Simulation summary

compound  case  method  remark  log10 of the net rate per site in s⁻¹ at 250 °C, ignoring competing reactions  log10 of the net rate per site in s⁻¹ at 400 °C, ignoring competing reactions  log10 of the net rate per site in s⁻¹ at 550 °C, ignoring competing reactions
bare NiAl(110) surface  reaction MoO2Cl2 → MoO2Cl* + Cl* at a full inhibitor layer of aniline (bound by aniline → C6H6N* + ½ H2; 4.3 per nm²), 0.92 nm² cell, gas at 10 Pa  transition-state theory on rev-vdW-DF2//r2SCAN+rVV10  not checked against measurements; from a constrained structure, not a true saddle; other bonds change too; the inhibitors move aside, over an unknown barrier; the product can fall back, so it assumes a further step that takes 1 s; the top may be a constrained point on the way into the layer; with estimated vibrations  -15.3  -14.9  -14.7